crystal & symmetry & theory & result \\
\hline
Li$_2$BaMnV$_2$O$_8$ & P-3, no. 147 & r²SCAN+U & ΔE to next VB (same spin) 0.00 eV \\
Ra2Al2O5 & Ima2 & r²SCAN shifted to the HSE06 gap & refractive index n$_a$ at 589 nm 1.97; refractive index along the b axis at 589 nm 1.94; c-axis refractive index at 589 nm 1.93 \\
Fe$_3$Ni$_2$Pt$_4$ & C2/m, no. 12 & DFT (r2SCAN) & saturation magnetization 1.21 T; P(E$_F$) -58 % \\
Mo2Te3Se & P-6m2 & r²SCAN+rVV10 shifted to the HSE06 gap & refractive index n (λ → ∞) 3.92; electronic contribution to the dielectric constant 15.3; refractive index at 589 nm 5.06; Δn (long-wavelength limit) 0.822; double refraction for 589 nm light 1.416; photon energy at which the direct absorption coefficient reaches 1 μm⁻¹ 1.33 eV \\
Pd$_3$Cu$_2$B & Cmmm, no. 65 & DFT (r2SCAN) & calculated band gap 0.00 eV \\
MnPtHfO$_6$ & P4$_2$nm, no. 102 & r²SCAN+U & volume 10.9 A^3/atom \\
SrNi$_2$Rh & R3m, no. 160 & DFT (r2SCAN) & width of the energy range where the principal components of Re ε differ in sign 0.00 eV; avg. Im ε$_{inter}$ for λ from 800 to 2500 nm 33 \\
Li6CoBr6Cl2 & R-3m & r²SCAN+U & ΔE$_{hull}$ 15 meV/atom; mass density 3.48 g/cm³ \\